According to r2SCAN, Ba2MgUO6 (Fm-3m) (remark: has imaginary modes) has a highest longitudinal-optic (LO) polar mode frequency of 676 cm-1.